Simulation summary

Within optB88-vdW//rev-vdW-DF2, the reaction CH3N(CH)CH3* → CH3N(CH)CH2* + H* on Al/Ru-terminated RuAl(110) (remark: not checked against measurements) is found to have a reaction energy (each species adsorbed separately) of -0.04 eV.
Within r2SCAN on HSE06 geometries, a F-for-C substitution neighboring a vanadium-for-Si substitution in 4H-SiC (4H polytype, charge 0, spin 1, on the hexagonal site of Si and the quasi-cubic site of C, about Cs symmetry, nucleus: Si with 4 C at 1.87 to 1.90 Å, 3.16 Å from the atom with the most spin, mean of 2 alike) (remark: the isotropic part lacks core polarization) is found to have an isotropic ²⁹Si hyperfine coupling a of -10.5 MHz and an axial ²⁹Si hyperfine coupling b (A∥ = a + 2b) of -0.64 MHz.
the aqueous conversion of [Fe(C2H4NO2)(OH)(H2O)3] (octahedral, quintet, ligand bound by 1 amine N and 1 carboxyl O) to [Fe(C2H4NO2)(OH)(H2O)2] (trigonal bipyramidal, quintet, ligand bound by 1 amine N and 1 carboxyl O) (balanced by liquid water; ligand, in any protonation state: glycinate) was studied in PBE0-D3(BJ)/SMD//B3LYP-D4 with no outer waters (remark: not checked against measurements), where its standard Gibbs energy change at 25 °C equals -7.3 kJ/mol.
oxygen vacancy (V_O) in amorphous InGaZnO4 quenched at 3 K/ps (averaged over sites) was studied in r2SCAN (remark: a learned potential made the glass; not checked against measurements), where its lowest single-hop barrier (charge +2, the vacancy moves) equals 0.72 eV.
formation of cyclo[CH(Si)CHCHCHCH]* and Cl* from cyclo[CH(SiCl)CHCHCHCH]* on the Ti5Si3(0001) facet with Si/Ti termination was studied in r2SCAN+rVV10//rev-vdW-DF2 (remark: the same calculation in rev-vdW-DF2 missed its lab check; run without spin, with rev-vdW-DF2's change with spin added; the program warned about an electronic state), where its activation barrier from the adsorbed reactant equals 0.05 eV.
The (C(O) + F(O)) complex in HfO2 (space group No. 29) (charge +2, spin 1/2, on the O site with 3 Hf at a mean 2.10 Å and the O site with 3 Hf at a mean 2.10 Å, about C1 symmetry, nucleus: C with 1 O at 1.43 Å and 4 Hf at 2.17 to 2.85 Å, part of the defect and with the most spin) was studied in HSE06 (remark: the electron may be partly the host's own), where its isotropic ¹³C hyperfine coupling a equals 33.7 MHz, its axial ¹³C hyperfine coupling b (A∥ = a + 2b) equals 57.6 MHz, its net spin on the atom (in its Voronoi cell) equals 0.629 electrons, its net s spin on the atom (in its PAW sphere) equals 0.015 electrons and its net p spin on the atom (in its PAW sphere) equals 0.304 electrons.
Within RPBE//r2SCAN+rVV10, the reaction O-Ni(dmamp)* + H2O → O-Ni(OH)* + Hdmamp (co-reactant's ligand exchange; following O-H* + Ni(dmamp)2 → O-Ni(dmamp)* + Hdmamp; the grafted Ni is bonded to one O and one OH of the surface; dmamp = 1-dimethylamino-2-methyl-2-propoxo) on α-cristobalite SiO2(101) with 4.9 single silanols per nm² (1.63 nm² cell) (remark: r2SCAN+rVV10 missed its lab check on barriers; a lower path may exist; a spin crossing wasn't calculated; the reference surface isn't in its lowest form; the reference surface relaxed to a lower form) is found to have an activation barrier (from the adsorbed state) of 0.48 eV, a reverse barrier (from the adsorbed products) of 0.06 eV and an overall barrier (largest rise from any state to a later one, desorption included) of 0.89 eV.
The (Se(Si) + F(i)) complex in diamond cubic Si (space group No. 227) (charge 0, spin 1/2, about Cs symmetry, nucleus: Si with 3 Si at 2.34 Å and 1 Se at 2.41 Å, 4.15 Å from the atom with the most spin) was studied in HSE06 (remark: probably depends on the cell's size; sensitive to the k-mesh; the isotropic part lacks core polarization), where its principal ²⁹Si hyperfine value (smallest in size) equals 1.74 MHz, its principal ²⁹Si hyperfine value (middle in size) equals 1.85 MHz and its principal ²⁹Si hyperfine value (largest in size) equals -17.5 MHz.
Within rev-vdW-DF2//r2SCAN+rVV10, a neutral S atom on Ge's site in H-covered Ge(001)-2×1 (1.28 nm² cell) (remark: r2SCAN+rVV10 missed its lab check; includes a rearrangement of the surface) is found to have a segregation energy from the ninth atomic layer to the top atomic layer (negative if favourable) of -0.94 eV, a segregation energy from the ninth atomic layer to the third atomic layer (between the dimer rows) (negative if favourable) of -0.12 eV and a segregation energy from the ninth atomic layer to the third atomic layer (under a dimer row) (negative if favourable) of -0.63 eV.
Within rev-vdW-DF2, the dissociation of adsorbed OC(O)CHC(O)O into adsorbed OC(O)CC(O)O and H on Pt(111) (remark: this method missed its lab check) is found to have an activation barrier from the adsorbed reactant of 0.79 eV.
Within HSE06 on r2SCAN geometries, a Zn atom (neighbours O at 1.96, 1.97, 2.00 and 2.07 Å; nearest metal Zn at 2.67 Å; 2.36 Å from the defect) at interstitial H (charge +1; as a hydroxyl; nearest metals Zn at 2.4 Å, Zn at 2.4 Å, Zn at 2.5 Å, Zn at 2.5 Å and Zn at 2.7 Å) in amorphous Ga-Zn-O with Ga:Zn = 1:5 (remark: such values missed their lab check; a learned potential made the glass) is found to have a quadrupole coupling C_Q of ⁶⁷Zn of -13.0 MHz and a field-gradient asymmetry η of 0.84.
Within HSE06 on r2SCAN geometries, a Zn atom (bonded to 4 O; 3.30 Å from the defect) at an O vacancy holding one H (charge +1; as H on metal; the missing O was bonded to 1 In and 2 Zn; nearest metals Zn at 1.8 Å, In at 2.0 Å, Zn at 2.6 Å, Zn at 3.4 Å and Zn at 3.4 Å) in amorphous indium gallium zinc oxide with an atomic ratio of In:Ga:Zn = 2:1:3 (remark: such values missed their lab check; a learned potential made the glass) is found to have a quadrupole coupling C_Q of ⁶⁷Zn of -30.0 MHz.
interstitial Zn in amorphous TaB2 (largest interstitial voids as initial sites, relaxed, arithmetic mean over sites) was studied in r2SCAN (remark: this method missed its lab check; a learned potential made the glass; other atoms move most in some hops; single hops understate the barrier to diffusion), where its barrier of the easiest single hop equals 1.64 eV and its solution energy at the easiest hop's saddle (against bulk Zn) equals 2.95 eV.
Within RPBE//rev-vdW-DF2, SiH2Br2/ScSi(010) (Sc/Si-terminated, axis convention c < a < b) (remark: the same calculation in rev-vdW-DF2 missed its lab check on binding energies; an adsorbate has partly split; some starts fell apart, so it may be short-lived) is found to have a harmonic free energy of adsorption at 10 Pa (200 °C) of -0.99 eV, a harmonic free energy of adsorption at 10 Pa (300 °C) of -0.74 eV and a harmonic free energy of adsorption at 10 Pa (400 °C) of -0.50 eV.
Within PBEsol on HSE06 geometries, the (Ge(Y) + Si(Y)) complex in cubic Y2O3 (charge +1, spin 1/2, on the Y site with 6 O at a mean 2.28 Å and the Y site with 6 O at a mean 2.28 Å, about C1 symmetry, nucleus: Si with 4 O at 1.66 to 1.69 Å, part of the defect, 3.97 Å from the atom with the most spin) (remark: this charge is never the stable one; the isotropic part lacks core polarization) is found to have an isotropic ²⁹Si hyperfine coupling a of -1.44 MHz and an axial ²⁹Si hyperfine coupling b (A∥ = a + 2b) of 0.21 MHz.
gaseous Zn(allyl)Me (name: (allyl)(methyl)zinc) was studied in G0W0@ωB97X-D3(BJ)//ωB97X-D3(BJ) (remark: not checked against measurements), where its binding energy of occupied level 14 (counted from the highest, with levels of like energy grouped) equals 21.7 eV and its binding energy of occupied level 15 (counted from the highest, with levels of like energy grouped) equals 24.5 eV.
Within transition-state theory with Eckart tunneling on PBE0-D3(BJ)//ωB97X-D3(BJ), the gas-phase ligand exchange NbH3Cp2 + SiH2Cl2 → NbH2Cp2Cl + SiH3Cl (remark: not checked against measurements; part of the path wasn't followed, so the barrier may be higher) is found to have a log10 of the rate constant in cm³ molecule⁻¹ s⁻¹ (100 °C, high-pressure limit) of -27.6, a log10 of the rate constant in cm³ molecule⁻¹ s⁻¹ (200 °C, high-pressure limit) of -24.9, a log10 of the rate constant in cm³ molecule⁻¹ s⁻¹ (300 °C, high-pressure limit) of -23.1 and a log10 of the rate constant in cm³ molecule⁻¹ s⁻¹ (400 °C, high-pressure limit) of -21.8.
the aqueous cleavage of the In-As bond of In(OH)2(H2O)-AsH2 (a cluster model of InAs) by HF (6 further explicit waters, etchant at 1 mol/L, a path on which the metal first binds the new group) was studied in PBE0-D3(BJ)/SMD//B3LYP-D4 (remark: this method missed its lab check; includes the metal's uptake of water; the metal may hold too few waters), where its Gibbs energy of the product complex relative to the separated reactants (25 °C) equals 12.8 kJ/mol.
The (La(Hf) + H(i)) complex in zircon-type HfSiO4 (charge +2, spin 1, about C1 symmetry, nucleus: O with 1 Si at 1.64 Å and 1 Hf at 2.07 Å, 6.67 Å from the atom with the most spin) was studied in HSE06 (remark: the defect's images may have set the spin's place), where its net p spin on the atom (in its PAW sphere) equals 0.452 electrons.
A surface Si atom (bonded to 3 N, and to Cl of the adsorbate; 0.3 Å below the adsorbate-free surface's top heavy atom) beside intact adsorbed Cl2 on clean β-Si3N4(0001) slab (at a coverage of 0.67/nm²) was studied in r2SCAN+rVV10 (remark: the surface is metastable, as it has a lower form; at best metastable, as a reacted form is lower), where its shortest bond length Si-N equals 1.61 Å, its longest bond length Si-N equals 1.78 Å and its bond length Si-Cl (to the adsorbate) equals 2.33 Å.
Within r2SCAN+rVV10, the reaction Se-Se + H2 → Se-H + H-Se of one molecule with one Se-Se bond in As2Se3 (amorphous) (at one typical 2.36 Å bond, attacked Se bonded to 1 Se and 1 As, leaving Se bonded to 1 Se and 1 As at 97° to the bond) (remark: a learned potential made the glass) is found to have a calculated gap of the cell at Γ (before the molecule comes) of 1.53 eV, a calculated gap of the cell at Γ (with the molecule beside it, before it reacts) of 1.50 eV, a calculated gap of the cell at Γ (at the transition state) of 1.31 eV and a calculated gap of the cell at Γ (in the product) of 1.47 eV.
A Be(La) center in rhombohedral perovskite LaAlO3 was studied in r2SCAN, where its unpaired electrons (charge +1) equals 0.0, its unpaired electrons (charge 0) equals 1 and its unpaired electrons (charge -1) equals 0.0.
Within ωB97X-D3(BJ), gaseous TeH(NEt2) (name: (diethylamido)hydridotellurium) is found to have a Te-H distance (center to ligand) of 1.670 Å, a Te-N distance of 2.003 Å and a H-Te-N angle of 99 degrees.
Within rev-vdW-DF2, an ordered monolayer of the thiol C11H24OS (R-SH → RS* + ½ H2, R = 11-hydroxyundecyl) on adsorbate-free Ni(111) surface (molecules packed at 4.81 per nm², 1 to a cell) (remark: not checked against measurements) is found to have a reaction energy per molecule (from the uncoated surface and the gas, negative if favourable) of -2.59 eV, a reaction energy per area (from the uncoated surface and the gas, negative if favourable) of -12.5 eV/nm² and a work function of the uncoated surface of 5.38 eV.